Calculated properties

| compound | symmetry | case | theory | remark | result |
|---|---|---|---|---|---|
| InBi4Te7 | P-3m1 | neutral Te-on-Bi antisite (site 1 of 2), 36-atom cell | HISS | doubtful: the average over energy may be far from the value at the Fermi level itself, and can even change the other way | density of states within about 0.4 eV of the Fermi energy 0.156 states/eV per atom |
| Ti2MnIr2NiAl2 | P-4m2, #115 | - | vdW-DF-cx | - | density of states within about 0.4 eV of the Fermi energy 0.478 states/eV per atom |
| Pd12Ag3Ga | P4/mmm, #123 | Cu-on-Ag substitution (Cu(Ag)) (site 1 of 2), 1 in every 6 substituted | PBEsol | - | density of states within about 0.4 eV of the Fermi energy 0.936 states/eV per atom |
| Mg4Pt2InAl | P-6m2, #187 | Zn-on-In substitution (Zn(In)), 1 in every 4 substituted | vdW-DF | doubtful | density of states within about 0.4 eV of the Fermi energy 0.317 states/eV per atom |
| In5AlN5As | P1 | neutral In vacancy (site 3 of 5), 24-atom cell | r2SCAN+D3(BJ) | doubtful: a missing or small moment may come from starting with too little spin, or none | density of states within about 0.4 eV of the Fermi energy 0.321 states/eV per atom |
| LaScNi10 | Pmmm, #47 | neutral interstitial B (B(i)), calculated in a cell of 24 atoms | HSE06 | - | density of states within about 0.4 eV of the Fermi energy 0.326 states/eV per atom; near-E_F spin polarization -13.01 %; net μ_spin per cell 8.014 Bohr magnetons; largest local magnetic moment (spin contribution) 0.795 Bohr magnetons |
| SrPdSn3 | I4mm, #107 | - | LDA | - | density of states within about 0.4 eV of the Fermi energy 0.330 states/eV per atom |
| GeBiTe3 | P-1, #2 | neutral Te monovacancy (V(Te)) (6-fold site), calculated in a cell of 30 atoms | HSE06 | - | density of states within about 0.4 eV of the Fermi energy 0.402 states/eV per atom |
| Mg14CuBi | P-6m2, #187 | Al-on-Mg substitution (Al(Mg)) (next to 12 Mg), 2.38% Al doping | HSE06 | - | density of states within about 0.4 eV of the Fermi energy 0.325 states/eV per atom |
| Al2B4N5As | Cm | - | PBEsol | - | density of states within about 0.4 eV of the Fermi energy 0.049 states/eV per atom |
| Sr2Ir4ZnSn3 | P-4m2 | neutral Sr vacancy, 30-atom cell | mTASK | - | density of states within about 0.4 eV of the Fermi energy 0.349 states/eV per atom |
| Ta2CrFe3 | R-3m, #166 | - | HSE06 | - | density of states within about 0.4 eV of the Fermi energy 0.332 states/eV per atom; near-E_F spin polarization 37.24 %; largest local magnetic moment (spin contribution) 2.848 Bohr magnetons |